Calculated properties

Within LAK on r2SCAN geometries, an In atom (neighbours O at 2.08, 2.10, 2.12, 2.13 and 2.14 Å; nearest metal In at 3.23 Å; 4.66 Å from the defect) at an O vacancy (charge +1; the missing O was bonded to 2 In, 1 Ga and 1 Zn; nearest metals Ga at 1.8 Å, Zn at 2.3 Å, In at 2.4 Å, In at 3.1 Å and Ga at 3.7 Å) in low-density non-crystalline InGaZnO4 (mass density 5.24 g/cm³) (remark: not checked against measurements; a learned potential made the glass; the isotropic part lacks core polarization; this form is never the stable one in HSE06) is found to have a ¹¹⁵In Fermi contact hyperfine coupling of 132 MHz, a principal ¹¹⁵In hyperfine coupling constant of least magnitude of 129 MHz, a ¹¹⁵In A-tensor principal value (middle by absolute value) of 129 MHz and a largest-magnitude eigenvalue of the In-115 hyperfine matrix of 139 MHz.